## Cl4 Cs2 In1 Rb1 (P2/m)
r2SCAN+rVV10 results
theoretical electronic band gap: 3.5 eV

## Y6Rh2Al (Immm)
r2SCAN results
Y 4d PDOS per atom integrated over occupied states: 2.0
mean energy of the filled yttrium 4d states measured from the Fermi level: -1.66 eV
Rh 4d PDOS per atom integrated over occupied states: 8.4
mean energy of the filled rhodium 4d states measured from the Fermi level: -2.69 eV
Al 3p PDOS per atom integrated over occupied states: 2.5
mean energy of the filled aluminum 3p states measured from the Fermi level: -1.68 eV

## BaLaCdTaO$_{6}$ (Cm, #8)
r2SCAN results
effective mass of electrons: 1.80 mₑ

## Ba7Au4P (Cm)
r2SCAN results
atomic volume: 40 Å3/atom

## SrLaIn$_{2}$ (P4/mmm, #123)
r2SCAN results
formation energy: -0.6 eV per atom

## CuIn$_{2}$SbO$_{6}$ (R3, #146)
r2SCAN results
solar energy absorption of an opaque layer: 88 %
daylight transmission at 10 nm thickness: 90 %
hyperbolic bandwidth: 0.00 eV
average interband ε₂ between 800 and 2500 nm: 2.4

## Au$_{2}$InSnBi (C2/m, #12)
r2SCAN+rVV10 results
theoretical E$_{gap}$ with SO coupling: 0.00 eV

## C$_{7}$H$_{5}$NSSe (P2$_{1}$/c, #14)
r2SCAN+rVV10 results
average Bader charge of C: 0.05 e
average Bader charge of H: 0.16 e
average Bader charge of N: -1.34 e
average Bader charge of Se: -0.12 e
average Bader charge of S: 0.30 e